{"formula": "Pb3HgSeTe3", "sg": "Amm2", "xc": "BLYP", "remark": "doubtful: it relaxed to a cell whose proportions differ from the given one's by over 8%", "atomic volume [Å³/atom]": 40}
{"formula": "tetragonal BaAl2PtSi", "sg": "#107", "case": "cell parameters taken from BaMg2PtSi", "xc": "r2SCAN+rVV10", "density of states N(E) averaged over approximately EF ± 0.2 eV [states/eV per atom]": 0.437}